Ru occupying a single Si vacancy 0.6 Å below the δ-Ni2Si(100) surface with Ni termination, crystal axes b, a, c in order of increasing length by rev-vdW-DF2 (remark: this method missed its lab check on pure metals; reference state: metastable, as a structure with a displaced host atom lies lower) => E_seg (vs. equivalent site 3.5 Å deep, negative when this site is preferred) -0.31 eV
CdTe in F-43m, Sb on Te's site at the coherent twin boundary on (111), ortho-twin, in the -1 charge state by PBEsol on r2SCAN geometries (remark: not checked against measurements) => dopant segregation energy at the site closest to the fault plane, taken from the side of the polar fault with the lower dopant energy, negative values meaning segregation is favored 0.014 eV, minimum segregation energy over sites near the planar fault, for the side of the polar fault on which the defect has the lower energy, negative if bound to the fault 0.008 eV
InP in F-43m, Ge on In's site at the coherent twin boundary on (111), ortho-twin, in the +1 charge state by PBEsol on rescaled r2SCAN geometries (VASP) (remark: not checked against measurements; uncertain by about 0.005 eV from the potential step across the fault) => dopant segregation energy at the site closest to the fault plane, taken from the side of the polar fault with the lower dopant energy, negative values meaning segregation is favored 0.026 eV, minimum segregation energy over sites near the planar fault, for the side of the polar fault on which the defect has the lower energy, negative if bound to the fault -0.005 eV
Re in P63/mmc, Ru on Re's site at the I2 stacking fault on (0001) by PBEsol on r2SCAN geometries (remark: not checked against measurements) => segregation energy at the site closest to the fault plane (negative = bound) 0.144 eV, minimum segregation energy among sites near the fault, negative if attractive -0.016 eV
Ag in Fm-3m, Os on Ag's site at the top of the slip by 1/6[11-2] on (111) by RPBE on r2SCAN geometries (remark: not checked against measurements; this method finds another magnetic state) => segregation energy at the site closest to the fault plane (negative = bound) 0.098 eV, minimum segregation energy among sites near the fault, negative if attractive -0.001 eV
ZnTe in F-43m, N on Te's site at the intrinsic stacking fault on (111), charge -1 by r²SCAN (remark: not checked against measurements) => dopant segregation energy at the site closest to the fault plane, taken from the side of the polar fault with the lower dopant energy, negative values meaning segregation is favored 0.066 eV, minimum segregation energy over sites near the planar fault, for the side of the polar fault on which the defect has the lower energy, negative if bound to the fault 0.034 eV
Ge in Fd-3m, S on Ge's site at the extrinsic stacking fault on (111), q = 0 by r2SCAN (VASP) (remark: not checked against measurements; the reference site may not be converged; a lower structure may be missing) => segregation energy at the site closest to the fault plane (negative = bound) -0.157 eV, minimum segregation energy among sites near the fault, negative if attractive -0.230 eV, change in fault energy per 1% of sites, estimated for a dilute random solid solution -16.8 mJ/m²
C in Fd-3m, Te on C's site at the coherent twin boundary on (111), q = 0 by PBEsol on r2SCAN geometries (remark: not checked against measurements; a lower structure may be missing) => segregation energy at the site closest to the fault plane (negative = bound) -0.385 eV, minimum segregation energy among sites near the fault, negative if attractive -0.539 eV
Ru in P63/mmc, Ca on Ru's site at the I1 stacking fault on (0001) by PBEsol on r2SCAN geometries (remark: not checked against measurements; the reference site may not be converged) => segregation energy at the site closest to the fault plane (negative = bound) -0.592 eV
SiC in F-43m, As on C's site at the intrinsic stacking fault on (111), q = +1 by HSE06 on r2SCAN geometries (VASP) (remark: not checked against measurements; uncertain by about 0.01 eV from the potential step across the fault) => dopant segregation energy at the site closest to the fault plane, taken from the side of the polar fault with the lower dopant energy, negative values meaning segregation is favored 0.146 eV, minimum segregation energy over sites near the planar fault, for the side of the polar fault on which the defect has the lower energy, negative if bound to the fault -0.051 eV
S in place of one Rh atom 2.2 Å below the stepped Rh(211) surface, S relaxes off the site by r2SCAN+rVV10 on rescaled rev-vdW-DF2 geometries (remark: the same calculation in rev-vdW-DF2 missed its lab check on pure metals; the slab may have a lower magnetic state; metastable, as the impurity lies over 1 eV lower away from the site; reference state: run without spin, though it may be magnetic) => E_seg (vs. equivalent site 4.5 Å deep, negative when this site is preferred) -0.75 eV
Pt in Fm-3m, Ag on Pt's site at the intrinsic stacking fault on (111) by r²SCAN (remark: not checked against measurements) => segregation energy at the site closest to the fault plane (negative = bound) -0.067 eV
Si-terminated IrSi(011) slab with In substituted at one Si site 2.7 Å below the surface, crystal axes b, a, c in order of increasing length by rev-vdW-DF2 (remark: this method missed its lab check on pure metals; reference state: a whole plane shifted sideways, so it may depend on the slab's size) => E_seg (vs. equivalent site 4.5 Å deep, negative when this site is preferred) -0.14 eV
Al3Sc in Pm-3m, Co on Al's site at the coherent twin boundary on (111) by r²SCAN (remark: not checked against measurements) => segregation energy at the site closest to the fault plane (negative = bound) -0.148 eV, change in fault energy per 1% of sites, estimated for a dilute random solid solution -0.6 mJ/m²
RuAl in Pm-3m, Cu on Al's site at the top of the slip by [001] on (110) by RPBE on r2SCAN geometries (remark: not checked against measurements; the straight path's top, though a path that relaxes sideways is lower) => segregation energy at the site closest to the fault plane (negative = bound) 0.254 eV, minimum segregation energy among sites near the fault, negative if attractive -0.053 eV
S in place of one Al atom in the top plane of the Al-terminated Al3Ti(110) surface by BEEF-vdW on rescaled rev-vdW-DF2 geometries (remark: the same calculation in rev-vdW-DF2 missed its lab check on pure metals; reference state: not fully relaxed) => E_seg (vs. equivalent site 5.4 Å deep, negative when this site is preferred) -1.37 eV